* PbSnSSe (space group Pmm2): PBE (remark: doubtful) G_Hill 20.05 GPa, VRH Young's modulus 51.61 GPa, Hill-averaged Poisson ratio 0.287, v_L (polycrystal) 3.253 km/s, transverse elastic wave velocity in the polycrystal 1.777 km/s, θ_D from the mean sound velocity 193.0 K
* BaSrCa2N2Cl2 (space group R3m), 1 + 1 superlattice: PBE G_Hill 27.66 GPa, VRH Young's modulus 69.95 GPa, single-crystal elastic constant C11 91.75 GPa, single-crystal elastic constant C12 33.33 GPa, single-crystal elastic constant C13 25.47 GPa, single-crystal elastic constant C33 93.75 GPa
* Co₃SiGe (space group P6̄m2), 1:1 superlattice: PET-OMat-S (machine-learned potential) G_Hill 56.38 GPa, VRH Young's modulus 152.8 GPa, single-crystal elastic constant C11 261.1 GPa, single-crystal elastic constant C12 139.1 GPa, single-crystal elastic constant C13 114.1 GPa, single-crystal elastic constant C33 325.1 GPa
* Li₂VSeS (space group Cmm2), 2:2 superlattice: SevenNet-l3i5 (machine-learned potential) G_Hill 17.26 GPa, VRH Young's modulus 45.22 GPa
* TiMo₂RuC₂ (space group Imm2): PET-OMAD-S (machine-learned potential) G_Hill 111.2 GPa, VRH Young's modulus 287.0 GPa, maximum zone-centre phonon frequency ω_max of the modelled cell 697.8 cm^-1, Hill-averaged Poisson ratio 0.291, v_L (polycrystal) 6.673 km/s, transverse elastic wave velocity in the polycrystal 3.625 km/s
* Ni₄PtGeSi₂ (space group Pmm2), 1:1 superlattice: PET-OMat-S (machine-learned potential) G_Hill 44.62 GPa, VRH Young's modulus 122.7 GPa, Hill-averaged Poisson ratio 0.375, v_L (polycrystal) 4.881 km/s, transverse elastic wave velocity in the polycrystal 2.185 km/s, θ_D from the mean sound velocity 317.0 K
* TaWMo₂As₄ (space group Pmm2): SevenNet-l3i5 (machine-learned potential) G_Hill 53.07 GPa, VRH Young's modulus 140.2 GPa, maximum zone-centre phonon frequency ω_max of the modelled cell 264.2 cm^-1, Hill-averaged Poisson ratio 0.321, v_L (polycrystal) 4.358 km/s, transverse elastic wave velocity in the polycrystal 2.237 km/s
* CdHgZn₂Se₄ (space group P3m1), 1:1 superlattice: Stillinger-Weber (force field) G_Hill 26.03 GPa, VRH Young's modulus 68.17 GPa, maximum zone-centre phonon frequency ω_max of the modelled cell 317.4 cm^-1
* CoCu (space group P4/mmm), 1:1 superlattice: PET-OMat-S (machine-learned potential) G_Hill 51.53 GPa, VRH Young's modulus 140.5 GPa, Hill-averaged Poisson ratio 0.363, v_L (polycrystal) 5.185 km/s, transverse elastic wave velocity in the polycrystal 2.404 km/s, θ_D from the mean sound velocity 358.1 K
* TiSnO4 (space group Cmmm), 1 + 1 superlattice: PET-OMat-S (machine-learned potential) G_Hill 92.51 GPa, VRH Young's modulus 238.3 GPa, Hill-averaged Poisson ratio 0.288, v_L (polycrystal) 7.534 km/s, transverse elastic wave velocity in the polycrystal 4.112 km/s, θ_D from the mean sound velocity 602.1 K
* BaSrW₂O₆ (space group P4/mmm): PET-OMat-S (machine-learned potential) G_Hill 57.69 GPa, VRH Young's modulus 153.5 GPa, single-crystal elastic constant C11 248.2 GPa, single-crystal elastic constant C12 108.0 GPa, single-crystal elastic constant C13 100.8 GPa, single-crystal elastic constant C33 243.8 GPa
* HfZrSiGeO₈ (space group I4̄), 1:1 superlattice: SevenNet-l3i5 (machine-learned potential) G_Hill 86.18 GPa, VRH Young's modulus 228.7 GPa, single-crystal elastic constant C11 373.5 GPa, single-crystal elastic constant C12 178.0 GPa, single-crystal elastic constant C13 147.3 GPa, single-crystal elastic constant C33 307.7 GPa
* KGeSb (space group P63mc): PBEsol G_Hill 16.93 GPa, VRH Young's modulus 42.11 GPa, single-crystal elastic constant C11 55.75 GPa, single-crystal elastic constant C12 16.34 GPa, single-crystal elastic constant C13 15.50 GPa, single-crystal elastic constant C33 42.33 GPa
* MgZnSe₂ (space group Pmc2₁), 1:1 superlattice: PET-OMat-S (machine-learned potential) G_Hill 20.12 GPa, VRH Young's modulus 53.15 GPa, Hill-averaged Poisson ratio 0.321, v_L (polycrystal) 4.334 km/s, transverse elastic wave velocity in the polycrystal 2.225 km/s, θ_D from the mean sound velocity 252.8 K
* Cd2Hg2S2TeSe (space group Pm), 1 + 1 superlattice: Stillinger-Weber (force field) G_Hill 25.25 GPa, VRH Young's modulus 65.52 GPa, Hill-averaged Poisson ratio 0.298, v_L (polycrystal) 3.611 km/s, transverse elastic wave velocity in the polycrystal 1.939 km/s, θ_D from the mean sound velocity 213.0 K
* HfTiGe₂Si₂ (space group F222), 1:1 superlattice: PET-OMat-S (machine-learned potential) G_Hill 84.16 GPa, VRH Young's modulus 204.9 GPa, maximum zone-centre phonon frequency ω_max of the modelled cell 316.3 cm^-1
* HfZrCoP (space group P1̄), 2:2 superlattice: MACE-MPA-0 (machine-learned potential) G_Hill 66.50 GPa, VRH Young's modulus 172.0 GPa, Hill-averaged Poisson ratio 0.293, v_L (polycrystal) 4.977 km/s, transverse elastic wave velocity in the polycrystal 2.693 km/s, θ_D from the mean sound velocity 353.0 K
* Cd₄TeSSe₂ (space group P3m1), 1:1 superlattice: PET-OMat-S (machine-learned potential) G_Hill 15.11 GPa, VRH Young's modulus 40.59 GPa, maximum zone-centre phonon frequency ω_max of the modelled cell 253.2 cm^-1, Hill-averaged Poisson ratio 0.343, v_L (polycrystal) 3.480 km/s, transverse elastic wave velocity in the polycrystal 1.700 km/s
* Zn2AlInP2S2 (space group R3m), 1 + 1 superlattice: SevenNet-l3i5 (machine-learned potential) G_Hill 27.94 GPa, VRH Young's modulus 73.17 GPa, single-crystal elastic constant C11 101.8 GPa, single-crystal elastic constant C12 40.33 GPa, single-crystal elastic constant C13 40.90 GPa, single-crystal elastic constant C33 131.5 GPa
* Cd₂SeSO₈ (space group C2/m), 2:2 superlattice: MACE-MPA-0 (machine-learned potential) G_Hill 22.61 GPa, VRH Young's modulus 59.07 GPa, Hill-averaged Poisson ratio 0.306, v_L (polycrystal) 4.292 km/s, transverse elastic wave velocity in the polycrystal 2.268 km/s, θ_D from the mean sound velocity 308.8 K
* AlGaP₂ (space group P4̄m2), 1:1 superlattice: LAK G_Hill 59.44 GPa, VRH Young's modulus 145.9 GPa, Hill-averaged Poisson ratio 0.227, Vickers hardness H_V from an empirical formula 8.975 GPa, v_L (polycrystal) 7.307 km/s, transverse elastic wave velocity in the polycrystal 4.341 km/s
* Ni4Co (space group I4/m): SevenNet-l3i5 (machine-learned potential) G_Hill 96.88 GPa, VRH Young's modulus 253.7 GPa, single-crystal elastic constant C11 328.0 GPa, single-crystal elastic constant C12 154.9 GPa, single-crystal elastic constant C13 184.9 GPa, single-crystal elastic constant C33 291.0 GPa
* YAlN₂ (space group P3m1): PET-MAD-S 1.6 (machine-learned potential) G_Hill 42.82 GPa, VRH Young's modulus 116.4 GPa, single-crystal elastic constant C11 198.3 GPa, single-crystal elastic constant C12 89.97 GPa, single-crystal elastic constant C13 115.1 GPa, single-crystal elastic constant C33 210.1 GPa
* ZrTaCP (space group P4/mmm): MACE-MPA-0 (machine-learned potential) G_Hill 97.41 GPa, VRH Young's modulus 247.0 GPa, single-crystal elastic constant C11 274.6 GPa, single-crystal elastic constant C12 182.8 GPa, single-crystal elastic constant C13 48.68 GPa, single-crystal elastic constant C33 492.5 GPa
* PtPdGe₂ (space group Pmc2₁): PET-OMAD-S (machine-learned potential) G_Hill 50.67 GPa, VRH Young's modulus 136.2 GPa, maximum zone-centre phonon frequency ω_max of the modelled cell 241.1 cm^-1
* La₂MnCoGe₂ (space group P4̄m2): SevenNet-l3i5 (machine-learned potential) G_Hill 17.91 GPa, VRH Young's modulus 49.13 GPa, single-crystal elastic constant C11 103.1 GPa, single-crystal elastic constant C12 38.55 GPa, single-crystal elastic constant C13 49.99 GPa, single-crystal elastic constant C33 90.31 GPa
* BaSrCl4 (space group Pmmn), 2 + 2 superlattice: LDA G_Hill 14.35 GPa, VRH Young's modulus 38.72 GPa, Hill-averaged Poisson ratio 0.349, v_L (polycrystal) 4.160 km/s, transverse elastic wave velocity in the polycrystal 2.003 km/s, θ_D from the mean sound velocity 219.8 K
* Ba₃SrBiSb (space group Pmmm), 2:2 superlattice: MACE-MPA-0 (machine-learned potential) G_Hill 12.49 GPa, VRH Young's modulus 31.46 GPa
* TiSnSe₄ (space group I4̄), 1:1 superlattice: SevenNet-l3i5 (machine-learned potential) G_Hill 4.86 GPa, VRH Young's modulus 12.67 GPa, maximum zone-centre phonon frequency ω_max of the modelled cell 311.0 cm^-1, Hill-averaged Poisson ratio 0.303, v_L (polycrystal) 2.057 km/s, transverse elastic wave velocity in the polycrystal 1.094 km/s
* Zr₂MoWN₄ (space group P6̄m2), 1:1 superlattice: PET-MAD-S 1.6 (machine-learned potential) G_Hill 25.44 GPa, VRH Young's modulus 73.60 GPa, single-crystal elastic constant C11 304.0 GPa, single-crystal elastic constant C12 288.8 GPa, single-crystal elastic constant C13 105.8 GPa, single-crystal elastic constant C33 449.2 GPa
* FePtNi₂ (space group Pmm2): EAM (force field) G_Hill 55.07 GPa, VRH Young's modulus 150.0 GPa, maximum zone-centre phonon frequency ω_max of the modelled cell 289.8 cm^-1, Hill-averaged Poisson ratio 0.362, v_L (polycrystal) 4.409 km/s, transverse elastic wave velocity in the polycrystal 2.052 km/s
* Ta4MoWCo2 (space group P4/mmm), 1 + 1 superlattice: MACE-MPA-0 (machine-learned potential) G_Hill 87.68 GPa, VRH Young's modulus 235.2 GPa, Hill-averaged Poisson ratio 0.341, v_L (polycrystal) 4.941 km/s, transverse elastic wave velocity in the polycrystal 2.425 km/s, θ_D from the mean sound velocity 324.4 K